NiCoSnS4 [P4122] was studied in r2SCAN+rVV10, where its computed band gap equals 0.0 eV.
Within PET-MAD, harmonic, on a structure that the potential relaxed and DFT didn't, LaO [Fm-3m] is found to have a lowest optical phonon at Γ (negative if imaginary) by a learned potential of 311 cm⁻¹, a highest phonon at Γ without the LO shift by a learned potential of 311 cm⁻¹, a lowest phonon among the waves that double the cell (negative if imaginary) by a learned potential of 110 cm⁻¹, a most imaginary phonon (negative, or 0 if there is none) by a learned potential of 0 cm⁻¹, a top of the phonon spectrum by a learned potential of 325 cm⁻¹ and a mean phonon frequency by a learned potential of 206 cm⁻¹.
CrYC<sub>2</sub> [P6<sub>3</sub>/mmc, No. 194] was studied in r2SCAN, where its largest atomic moment equals 1.58 μB, its magnetisation equals 0.00 T, its size of the spin polarisation at Fermi level equals 0.00 % and its lead of parallel spins over the best other order equals -92 meV per magnetic atom.
Within r2SCAN, Cu<sub>2</sub>GeO<sub>5</sub> [P-1, No. 2] is found to have a volume of 10 Å³/atom.